DFT results

According to r2SCAN with HSE06's shift, amorphous Ge19Se49S32 (at.%) (remark: a learned potential made the glass; this method failed a lab check: Tauc gap, between like materials) has a computed Tauc gap of 2.01 eV.
According to r2SCAN with HSE06's shift, amorphous TiO2-ZrO2 (molar ratio 89:11) (remark: a learned potential made the glass) has a computed Tauc gap of 4.08 eV and a refractive index at 633 nm of 2.396.
At the r2SCAN with HSE06's shift level, amorphous Si63Y37 oxynitride with 45% N (remark: a learned potential made the glass) shows a computed Tauc gap of 4.55 eV and a refractive index at 633 nm of 1.954.
According to r2SCAN with HSE06's shift, amorphous SiO2–B2O3–GeO2 (86.5 mol% SiO2, 8.1 mol% B2O3, 5.4 mol% GeO2) (remark: a learned potential made the glass) has a computed Tauc gap of 6.79 eV and a refractive index at 633 nm of 1.476.
At the r2SCAN with HSE06's shift level, amorphous Sn71W16Mg13 oxide (remark: a learned potential made the glass) shows a computed Tauc gap of 3.25 eV and a refractive index at 633 nm of 2.019.
At the r2SCAN with HSE06's shift level, amorphous HfO2–Ta2O5–La2O3–TeO2 (35.8 mol% HfO2, 17.9 mol% Ta2O5, 14.6 mol% La2O3, 31.8 mol% TeO2) (remark: a learned potential made the glass) shows a computed Tauc gap of 4.57 eV and a refractive index at 633 nm of 2.062.
According to r2SCAN with HSE06's shift, amorphous Al51B25Si24 oxynitride with 19% N (remark: a learned potential made the glass) has a computed Tauc gap of 5.65 eV and a refractive index at 633 nm of 1.661.
At the r2SCAN with HSE06's shift level, amorphous Ta35Hf30Bi29Zr6 oxide (remark: a learned potential made the glass) shows a computed Tauc gap of 4.10 eV and a refractive index at 633 nm of 2.240.
At the r2SCAN with HSE06's shift level, amorphous ZrO2-TeO2 (molar ratio 13:87) (remark: a learned potential made the glass) shows a computed Tauc gap of 3.55 eV and a refractive index at 633 nm of 2.159.
According to r2SCAN with HSE06's shift, amorphous Ge25As38Se37 (at.%) (remark: a learned potential made the glass; this method failed a lab check: Tauc gap, between like materials) has a computed Tauc gap of 1.29 eV.
According to r2SCAN with HSE06's shift, amorphous As30Sb20Se24S26 (at.%) (remark: a learned potential made the glass; this method failed a lab check: Tauc gap, between like materials) has a computed Tauc gap of 1.45 eV.
At the r2SCAN with HSE06's shift level, amorphous Ge29Sb11S60 (at.%) (remark: a learned potential made the glass; this method failed a lab check: Tauc gap, between like materials) shows a computed Tauc gap of 1.89 eV.